Calculated properties

| formula | symmetry | system | theory | remark | surface formation energy [J m-2] | experiment |
|---|---|---|---|---|---|---|
| (100)-oriented LiP₅ surface | Pna2₁ | 10.5 Å slab | PET-OMAD-S (machine-learned potential) | - | 0.64 | - |
| (112̄0)-oriented AgAuIn₂O₄ surface | P6̄m2 | 6.6 Å slab | MACE-MPA-0 (machine-learned potential) | - | 0.74 | - |
| orthorhombic tridymite (SiO2) | C2221 | (110) surface, 4.4 Å film | GGA-PBEsol | - | 0.57 | SiO2 (amorphous): mean surface energy = 0.27 J/m² (surface enthalpy) |
| (100)-oriented ε-AuSn₂ surface | - | 6.9 Å slab | DFT-LDA | doubtful: it includes the strain energy of another functional's geometry | 0.91 | - |
| (001)-oriented LiScTe₄ surface | P2₁/c | 3.5 Å slab | GGA-PBEsol | - | 0.40 | - |
| Si3CGe2 | P3m1 | (11-20) surface, 9.1 Å film | PET-OMat-S (machine-learned potential) | - | 0.50 | - |
| (0001)-oriented Cr₂CN surface | P3̄m1 | 8.1 Å slab | WC | doubtful: it includes the strain energy of another functional's geometry | 0.83 | - |
| (112̄0)-oriented wurtzite magnesium oxide surface | - | 9.9 Å slab | r2SCAN meta-GGA | doubtful: it includes the strain energy of another functional's geometry | 1.57 | MgO (Fm-3m): surface energy = 1.2 J/m² (298 K) |
| (101̄0)-oriented Zr₂NbN₃ surface | P3̄m1 | 8.3 Å slab | GGA-PBE | doubtful: it includes the strain energy of another functional's geometry | 2.54 | - |
| (100)-oriented TiNiGe₂ surface | Pmn2₁ | 3.9 Å slab | MACE-MPA-0 (machine-learned potential) | - | 1.07 | - |
| (110)-oriented β-zirconium monosilicide surface | - | 14.0 Å slab | MACE-MPA-0 (machine-learned potential) | - | 2.19 | - |
| BiPd | P63/mmc | (11-20) surface, 13.0 Å film | GGA-PBE | - | 0.66 | - |
| zinc-blende GaSb | F-43m | (110) surface, 4.3 Å film | GGA-PBEsol | - | 0.47 | - |
| Ta3Ge4Si2 | C2 | (001) surface, 20.0 Å film | PET-OMat-S (machine-learned potential) | - | 1.72 | - |
| (101̄0)-oriented anti-NiAs-type niobium nitride surface | - | 7.5 Å slab | GGA-PBEsol | - | 2.33 | - |
| (110)-oriented RhPt surface | P4/mmm | 3.8 Å slab | GGA-PBE | doubtful: it includes the strain energy of another functional's geometry | 2.10 | - |
| (010)-oriented Li₂AgBr₃ surface | C2/m | 18.0 Å slab | MACE-MPA-0 (machine-learned potential) | - | 0.21 | - |
| (112̄0)-oriented wurtzite zinc telluride surface | P6₃mc | 8.7 Å slab | PET-OMAD-S (machine-learned potential) | - | 0.28 | ZnTe (F-43m): surface energy = 0.56 J/m² ((110) face, fracture energy, fracture experiments) |
| (010)-oriented Sn₂Ge₃Se₂Te₃ surface | Cm | 8.3 Å slab | GGA-PBEsol | - | 0.26 | - |
| (112̄0)-oriented ordered AlP₀.₅As₀.₅ surface | R3m | 17.9 Å slab | GGA-PBEsol | doubtful: it includes the strain energy of another functional's geometry | 0.88 | - |
| (110)-oriented chalcopyrite copper indium diselenide surface | I4̄2d | 4.1 Å slab | SevenNet-0 (machine-learned potential) | - | 0.24 | - |
| Mg5S4Te | R-3m | (11-20) surface, 7.5 Å film | RPBE | doubtful: it includes the strain energy of another functional's geometry | 0.55 | - |
| (100)-oriented SrCu₂Sb₂ surface | P4/nmm | 4.5 Å slab | r2SCAN meta-GGA | - | 0.59 | - |
| (010)-oriented Hg₂ZnTe₃ surface | Imm2 | 13.8 Å slab | r²SCAN+rVV10 | doubtful: it includes the strain energy of another functional's geometry | 0.26 | - |
| zirconium oxysulfide (ZrOS) | P2₁3 | (001) slab, 8.6 Å slab | MACE-MPA-0 (machine-learned potential) | - | 1.37 | - |
| TaN | P-62m | (10-10) surface, 6.0 Å film | PET-MAD-S 1.6 (machine-learned potential) | - | 3.43 | - |
| (100)-oriented ordered Sn₀.₅Si₀.₅O₂ surface | I4̄ | 7.9 Å slab | GGA-PBEsol | - | 0.39 | - |
| (0001)-oriented CoNi₃ surface | P6₃/mmc | 6.0 Å slab | EAM (force field) | - | 2.38 | - |
| (112̄0)-oriented In₂CS surface | R3m | 7.6 Å slab | DFT-LDA | doubtful: it includes the strain energy of another functional's geometry | 1.02 | - |
| (110)-oriented ordered Zr₀.₅Ti₀.₅N surface | P4/mmm | 6.6 Å slab | GGA-PBE | doubtful: it includes the strain energy of another functional's geometry | 1.18 | - |
| (112̄0)-oriented ordered Ta₀.₅Nb₀.₅N surface | P6̄m2 | 8.9 Å slab | PET-OMAD-S (machine-learned potential) | - | 2.55 | - |
| (001)-oriented MnP-type nickel monosilicide surface | - | 8.3 Å slab | r2SCAN meta-GGA | doubtful: it includes the strain energy of another functional's geometry | 2.05 | - |